amorphous Al2O3 surface bearing 7.2 OH groups per nm², trimethylindium adsorbed on a full inhibitor layer of aniline (bound by aniline + OH* → C6H6N* + H2O; 4.5 per nm²), in-plane cell area 1.11 nm² / r²SCAN+rVV10 (remark: not checked against measurements; one patch of a glass that a learned potential made; the slab has a lower form) / molecular adsorption energy (negative if bound): -0.52 eV
amorphous HfO2 surface bearing 6.7 OH groups per nm², reaction O-H* + ZrCl4 → O-ZrCl3* + HCl at a full inhibitor layer of butanethiol (bound by BuSH + OH* → C4H9S* + H2O; 3.3 per nm²), supercell area 1.19 nm², p_gas = 10 Pa / transition-state theory on rev-vdW-DF2//r²SCAN+rVV10 (remark: not checked against measurements; from a constrained structure, not a true saddle; one patch of a glass that a learned potential made; with estimated vibrations) / Arrhenius activation energy of the reaction from the adsorbed state (250 °C): 0.73 eV / log10 of the rate constant of the reaction from the adsorbed state in s⁻¹ (250 °C): 6.1 / log10 of the reaction probability per collision (250 °C): -0.6
clean tungsten (110) surface, reaction AlEt3 → C6H14Al* + H* (by C-H scission; AlEt3 = triethylaluminium) at a full inhibitor layer of aniline (bound by aniline → C6H6N* + ½ H2; 2.7 per nm²), in-plane cell area 1.48 nm² / optB88-vdW//r²SCAN+rVV10 (remark: not checked against measurements; an unconfirmed saddle; the inhibitors move aside, over an unknown barrier) / transition-state energy (relative to the separated reactants): 0.36 eV / activation barrier (from the adsorbed state): 1.73 eV / shift of the transition-state energy by the inhibitor (inhibited less uninhibited surface, each at its best site): 2.10 eV
bare cubic TaN(100), distorted, reaction MoCl5 → MoCl4* + Cl* at a full inhibitor layer of butylphosphonic acid (bound by BuPO3H2 → PC4H10O3* + ½ H2; 5.2 per nm²), less one molecule per cell,, 1.54 nm² cell / rev-vdW-DF2//r²SCAN+rVV10 (remark: not checked against measurements; its electronic state is in doubt; the ideal slab's distortion is peculiar to this cell; the reference layer relaxed to a lower form) / reaction energy (from the separated reactants to the adsorbed products): -1.79 eV
Ge(100)-(2×1), with one H on each dimer atom, tetrakis(dimethylamido)hafnium adsorbed, 1.28 nm² cell / optB88-vdW//r²SCAN+rVV10 (remark: not checked against measurements) / molecular adsorption energy (negative if bound): -0.85 eV
Si0.5Ge0.5(100), with OH on each dimer's Si and H on its Ge, on alternate sides of the row, reaction O-H* + MoOCl4 → O-MoOCl3* + HCl, 1.22 nm² cell / optB88-vdW//r²SCAN+rVV10 (remark: not checked against measurements; one random arrangement of the alloy) / reaction energy (from the separated reactants to the adsorbed products): -1.15 eV / reaction energy (from the separated reactants to the separated products): -0.95 eV / desorption energy of the gaseous product: 0.20 eV
α-cristobalite SiO2(101) with a surface NH2 density of 4.9 nm⁻², reaction Ru(tmm)(CO)3 → Ru(tmm)(CO)2* + CO (Ru(tmm)(CO)3 = tricarbonyl(trimethylenemethane)ruthenium), supercell area 1.63 nm², p_gas = 10 Pa / transition-state theory on r²SCAN+rVV10 (remark: this method missed its lab check on sticking probabilities; a lower path may exist; the slab has a lower form; the surface is metastable, as it has a lower form) / Arrhenius activation energy of the reaction from the adsorbed state (250 °C): 1.58 eV / log10 of the prefactor of the reaction from the adsorbed state in s⁻¹ (250 °C): 13.0 / log10 of the rate constant of the reaction from the adsorbed state in s⁻¹ (250 °C): -2.2 / log10 of the reverse rate constant in s⁻¹ (250 °C): 5.8 / log10 of the reaction probability per collision (250 °C): -14.7
disordered RuO2 layer on Ru(0001), with 3.8 OH per nm² (a model of ruthenium's native oxide), tetrakis(dimethylamido)hafnium adsorbed on a full inhibitor layer of pyridine (bound by pyridine → pyridine*; 1.9 per nm²), less one molecule per cell,, 1.57 nm² cell, gas at 10 Pa / transition-state theory on optB88-vdW//r²SCAN+rVV10 (remark: not checked against measurements; its electronic state is in doubt; one patch of a glass that a learned potential made; with estimated vibrations) / log10 of the equilibrium fractional coverage by the intact molecule, ignoring reactions (250 °C): 0.0
clean molybdenum (110) surface, reaction [O]* + Ru(tmm)(CO)3 → [O]Ru(tmm)(CO)2* + CO (Ru(tmm)(CO)3 = tricarbonyl(trimethylenemethane)ruthenium) at a full inhibitor layer of acetic acid (bound by AcOH → C2H3O* + O* + ½ H2; 3.9 per nm²), less one molecule per cell,, supercell area 1.54 nm², p_gas = 10 Pa / transition-state theory on r²SCAN+rVV10 (remark: not checked against measurements; from a constrained structure, not a true saddle; the top may be a constrained point on the way into the layer; with estimated vibrations) / log10 of the rate constant of the reaction from the adsorbed state in s⁻¹ (250 °C): 10.8 / log10 of the reverse rate constant in s⁻¹ (250 °C): 5.6 / log10 of the forward rate per site in s⁻¹, ignoring the reverse reaction (250 °C): 3.0
amorphous MoO3, OH coverage 4.1 nm⁻² (native MoOx model), reaction O-H* + Hf(NMe2)4 → O-Hf(NMe2)3* + HNMe2 (Hf(NMe2)4 = tetrakis(dimethylamido)hafnium) at a full inhibitor layer of bis(dimethylamino)dimethylsilane (bound by SiMe2(NMe2)2 + H* → SiC4H12N* + C2H7N; 2.0 per nm²), less one molecule per cell,, supercell area 1.46 nm², p_gas = 10 Pa / transition-state theory on HSE06-D3(BJ)//r²SCAN+rVV10 (remark: not checked against measurements; from a constrained structure, not a true saddle; its electronic state is in doubt; one patch of a glass that a learned potential made; with estimated vibrations) / log10 of the net rate per site in s⁻¹, ignoring competing reactions (150 °C): 4.1 / log10 of the net rate per site in s⁻¹, ignoring competing reactions (250 °C): 4.1 / log10 of the net rate per site in s⁻¹, ignoring competing reactions (350 °C): 4.0
wurtzite-structure (B4) CoO(0001) with 5.7 bridging OH per nm², standing in for the native oxide of cobalt, reaction HfCl4 → HfCl3* + Cl* at a full inhibitor layer of (dimethylamino)trimethylsilane (bound by SiMe3(NMe2) + H* → SiC3H9* + C2H7N; 2.8 per nm²), less one molecule per cell,, in-plane cell area 1.40 nm² / optB88-vdW//r²SCAN+rVV10 (remark: not checked against measurements; this method nearly closes the oxide's gap) / transition-state energy (relative to the separated reactants): -3.01 eV / activation barrier (from the adsorbed state): 0.23 eV / shift of the transition-state energy by the inhibitor (inhibited less uninhibited surface, each at its best site): -0.46 eV / reaction energy (from the separated reactants to the adsorbed products): -3.28 eV
clean ruthenium (0001) surface, reaction Cu(hfac)2 → C10HCuF12O4* + H* (by C-H scission; Cu(hfac)2 = bis(hexafluoroacetylacetonato)copper), in-plane cell area 1.57 nm² / RPBE//r²SCAN+rVV10 (remark: r2SCAN+rVV10 missed its lab check on barriers) / transition-state energy (relative to the separated reactants): 1.24 eV
clean copper (111) surface, reaction [C6H6N]* + Si(NCO)4 → NCO* + [C6H6N]Si(NCO)3 at a full inhibitor layer of aniline (bound by aniline → C6H6N* + ½ H2; 5.4 per nm²), less one molecule per cell,, supercell area 1.48 nm², p_gas = 10 Pa / transition-state theory on rev-vdW-DF2//r²SCAN+rVV10 (remark: not checked against measurements; a higher saddle may lie on the way; a lower path may exist; an inhibitor lifts off the surface, over an unknown barrier; an unconfirmed saddle; its electronic state is in doubt; the true top may be higher; with estimated vibrations) / log10 of the net rate per site in s⁻¹, ignoring competing reactions (150 °C): -12.1 / log10 of the net rate per site in s⁻¹, ignoring competing reactions (250 °C): -10.2 / log10 of the net rate per site in s⁻¹, ignoring competing reactions (350 °C): -8.9
clean TiN(100), reaction [C7H5O2]* + MoCl5 → Cl* + [C7H5O2]MoCl4* at a full inhibitor layer of benzoic acid (bound by PhCOOH → C7H5O2* + ½ H2; 5.6 per nm²), supercell area 1.78 nm², p_gas = 10 Pa / transition-state theory on rev-vdW-DF2//r²SCAN+rVV10 (remark: not checked against measurements; each molecule is taken to wait as the bound ion; from a constrained structure, not a true saddle; its electronic state is in doubt; the adsorbed precursor is ionized, so this holds only at about one per cell; with estimated vibrations) / log10 of the rate constant of the reaction from the adsorbed state in s⁻¹ (400 °C): -61.7
hydroxylated monoclinic ZrO2(-111), with 4.5 bridging OH per nm², carrying the product of O-H* + Mo(NtBu)2(NMe2)2 → O-Mo(NtBu)2(NMe2)* + HNMe2, reaction Mo(NtBu)2(NMe2)* + H2 → MoH(NtBu)(NHtBu)(NMe2)*, in-plane cell area 1.33 nm² / rev-vdW-DF2//r²SCAN+rVV10 (remark: not checked against measurements) / activation barrier (from the adsorbed state): 1.71 eV / transition-state energy (relative to the separated reactants): 1.62 eV / reaction energy (from the separated reactants to the adsorbed products): 0.32 eV
clean cobalt (0001) surface, reaction [C4H9S]* + MoCl5 → Cl* + [C4H9S]MoCl4 at a full inhibitor layer of butanethiol (bound by BuSH → C4H9S* + ½ H2; 6.1 per nm²), supercell area 1.47 nm², p_gas = 10 Pa / transition-state theory on optB88-vdW//r²SCAN+rVV10 (remark: not checked against measurements; a higher saddle may lie on the way; an inhibitor lifts off the surface, over an unknown barrier; from a constrained structure, not a true saddle; includes a rearrangement of the surface; the adsorbed precursor is ionized, so this holds only at about one per cell; the separated products may be too high; the top may be a constrained point on the way into the layer; with estimated vibrations) / log10 of the net rate per site in s⁻¹, ignoring competing reactions (250 °C): -18.4 / log10 of the net rate per site in s⁻¹, ignoring competing reactions (400 °C): -14.5 / log10 of the net rate per site in s⁻¹, ignoring competing reactions (550 °C): -12.0
β-Si3N4(0001) with 6.0 OH and 6.0 NH per nm², carrying the product of O-H* + Ru(acac)2(CO)2 → O-Ru(acac)(CO)2* + Hacac, reaction Ru(acac)(CO)2* + H2 → RuH(CO)2* + Hacac, in-plane cell area 1.50 nm² / r²SCAN+rVV10 (remark: the precursor's own reaction is doubtful; the slab has a lower form) / H-O distance at the transition state (a bond that the reaction forms): 1.27 Å / Ru-H distance at the transition state (a bond that the reaction forms): 1.68 Å / H-H distance at the transition state (a bond that the reaction breaks): 1.09 Å / Ru-O distance at the transition state (a bond that the reaction breaks, shorter of two): 2.09 Å / Ru-O distance at the transition state (a bond that the reaction breaks, longer of two): 2.25 Å / lower bound on the transition state's imaginary frequency: 1127 cm-1